Computed values

Within r²SCAN+rVV10, a surface Ru atom (bonded to 6 Al and 4 Ru, and to Cl of the adsorbate; level with the adsorbate-free surface's top heavy atom; one of 4 alike) beside intact adsorbed TiCl4 on bare RuAl(110) (coverage 1.00 per nm²) (remark: partly dissociated, with a bond stretched by over 18%; at best metastable, as a reacted form is lower) is found to have a shortest bond length Ru-Al of 2.57 Å, a longest bond length Ru-Al of 2.60 Å, a shortest bond length Ru-Ru of 2.97 Å, a longest bond length Ru-Ru of 2.99 Å and a bond length Ru-Cl (to the adsorbate) of 2.74 Å.